Computed values

crystal; space group; system; functional; remark; result
HfO2; Pca21; Ti on Hf's site, net spin 1 μB at charge +1 and 0 μB at charge 0; DD-r²SCAN; "the same atoms are lower as another defect; from an extrapolated curve; such barriers missed their lab check, and real ones can be far lower"; "classical hole-capture energy barrier from the crossing of the configuration-coordinate curves, initial charge 0 0.02 eV; Marcus barrier for valence-band hole capture by the 0 charge state 0.03 eV"
diamond cubic Si; Fd-3m; interstitial Na atom neighboring a Pt substitutional, μ_tot(q = 0) = 1 μB, μ_tot(q = -1) = 0 μB; DD-r²SCAN; "the spin is unsure; such barriers missed their lab check, and real ones can be far lower"; "classical electron-capture energy barrier from the crossing of the configuration-coordinate curves, initial charge 0 0.04 eV; Eb (Marcus), electron capture, q = 0 0.03 eV; Marcus barrier for valence-band hole capture by the -1 charge state 1.13 eV"
beta-Si3N4; -; interstitial Ti atom, total magnetic moment 2 μB for q = 0 and 1 μB for q = -1, metastable configuration at q = -1; HISS; "one charge is never the lowest (negative U); such barriers missed their lab check, and real ones can be far lower"; "classical electron-capture energy barrier from the crossing of the configuration-coordinate curves, initial charge 0 0.05 eV; Eb (Marcus), electron capture, q = 0 0.06 eV"
wurtzite GaN; P63mc; Sc on Ga's site next to a vacancy of Ga, net spin 2 μB at charge -1 and 1 μB at charge -2; DFT-HSE06; "the carrier changes its orbital on the way; from an extrapolated curve; such barriers missed their lab check, and real ones can be far lower"; classical hole-capture energy barrier from the crossing of the configuration-coordinate curves, initial charge -2 0.87 eV
4H-SiC; -; Cu at the Si position, h configuration on the Si sublattice, M(q = -2) = 1 μ_B, M(q = -3) = 0 μ_B; DD-r²SCAN; such barriers missed their lab check, and real ones can be far lower; "classical electron-capture energy barrier from the crossing of the configuration-coordinate curves, initial charge -2 0.09 eV; Eb (Marcus), electron capture, q = -2 0.09 eV"